Q: What does HSE06 ΔSCF on r2SCAN geometries give for F replacing O (F_O) in tetragonal zirconium orthosilicate (#141) (charge +1, atom: Si with 3 O at 1.59 Å and 1 F at 1.68 Å, 1.7 Å from the defect) (remark: such values missed their lab check; the frozen core may make Si's shifts 10 to 20% too large)?
A: The Si 2p core-level shift relative to the perfect crystal is 1.29 eV.

Task: estimate the harmonic transition-state theory on r2SCAN+rVV10//rev-vdW-DF2 result for the reaction Ru(Cp)* + H* → Ru* + CpH* on Ru(10-15) (remark: the same calculation in rev-vdW-DF2 missed its lab check on barriers; the saddle is only one stage's, and another may be higher; the barrier may be far too high, as the path may not begin at the reactant's lowest pose; DFT didn't follow the whole path).
Answer: log10(kf/s⁻¹) at 200 °C, per site at unit coverages -5.2, log10(kf/s⁻¹) at 300 °C, per site at unit coverages -2.0, log10(kf/s⁻¹) at 400 °C, per site at unit coverages 0.2 and log₁₀(k_−1/s⁻¹), reverse step, per site with θ = 1 for each reacting adsorbate, T = 300 °C 6.7